{"compound": "MgAg₂SnSe₄", "space_group": "I4̄2m, #121", "system": "+0.75% biaxial strain in the (110) plane", "method": "TPSSh", "theoretical bandgap [eV]": 0.85}
{"compound": "C₁₀H₈BCl₂N₂", "space_group": "P1̄, #2", "method": "HISS", "theoretical bandgap [eV]": 0.27}
{"compound": "rutile SnO₂", "space_group": "P4₂/mnm, #136", "system": "-0.75% biaxial strain in the (100) plane", "method": "HSEsol", "theoretical bandgap [eV]": 2.88, "experiment": "SnO2 (P42/mnm): band gap 3.5 eV (n-type electrode)"}
{"compound": "Al6C3N2", "space_group": "R-3m", "system": "+1% uniaxial strain along [1-100], other dimensions held", "method": "GAM", "theoretical bandgap [eV]": 0.00}
{"compound": "Tl₂SCl₄Br₂", "space_group": "I4/mmm, #139", "system": "on the lattice of Cs2SCl4Br2", "method": "GGA-PBEsol", "theoretical bandgap [eV]": 1.86}
{"compound": "HfSn₂SSe₅", "space_group": "P3m1, #156", "system": "+1.5% uniaxial strain along [1-100], other dimensions held", "method": "r2SCAN+D3(BJ)", "theoretical bandgap [eV]": 0.90}
{"compound": "Rb₂KNb₃O₉", "space_group": "P3m1, #156", "method": "HSE", "theoretical bandgap [eV]": 4.10}
{"compound": "ZrNb2Mn", "space_group": "P4/mmm", "system": "+4.5% uniaxial strain along [110]", "method": "WC", "theoretical bandgap [eV]": 0.00}
{"compound": "In₅GaP₄Sb₂", "space_group": "Pmm2, #25", "system": "-1.6% biaxial strain in the (010) plane", "method": "HSE", "theoretical bandgap [eV]": 0.54}
{"compound": "SrYF₅", "space_group": "P4/mmm, #123", "system": "on the lattice of SrLaF5", "method": "DSH", "theoretical bandgap [eV]": 11.01}
{"compound": "ordered Cs₀.₄Na₀.₂Li₀.₄Br", "space_group": "P1̄, #2", "method": "TASK", "theoretical bandgap [eV]": 7.47}
{"compound": "PbB₂ZrO₆", "space_group": "R3̄, #148", "system": "at 8 GPa", "method": "r²SCAN", "theoretical bandgap [eV]": 4.23}
{"compound": "LuAsO4", "space_group": "P21/c", "method": "r²SCAN", "theoretical bandgap [eV]": 2.83}
{"compound": "Cs₂Na₂HgSb₂", "space_group": "R3̄m, #166", "method": "DD-RSH-CAM", "theoretical bandgap [eV]": 1.74}
{"compound": "Pb2ZrTiN4", "space_group": "P4mm", "method": "r2SCANh", "theoretical bandgap [eV]": 1.25}
{"compound": "ZrFe₂In", "space_group": "P4/mmm, #123", "method": "MS0", "theoretical bandgap [eV]": 0.00}